Simulation summary

Eliashberg theory (on r2SCAN's linear response, with PBEsol's spin-orbit correction) run on A15 Nb3Bi finished: Sommerfeld coefficient γ in r2SCAN, with any correction for spin-orbit coupling = 5.17 mJ/(mol K²), superconducting temperature by anisotropic Eliashberg theory in r2SCAN, with any correction for spin-orbit coupling = 1.5 K, electron-phonon coupling λ = 0.509, superconducting temperature by isotropic Eliashberg theory in r2SCAN, with any correction for spin-orbit coupling = 1.5 K, London penetration depth without defects in r2SCAN, with any correction for spin-orbit coupling = 121 nm, coherence length without defects in r2SCAN, with any correction for spin-orbit coupling = 170 nm
r2SCAN meta-GGA run on La2ZnSb4 [P-4m2] finished: magnetic moment = 0.00 μB/atom
isotropic Eliashberg theory in r2SCAN run on Sc2AsSe [P6_3/mmc] finished: superconducting temperature by isotropic Eliashberg theory = 0.0 K
r2SCAN, with independent particles run on Ti3Pd4 [I4/mmm] finished: film's extinction coefficient k at 365 nm = 3.21, film's refractive index n at 365 nm = 3.11